We ran r2SCAN+rVV10 on tetragonal CsTl(SeH)₂ (I4/m, tetragonal) and found that its E_f is -0.55 eV/atom.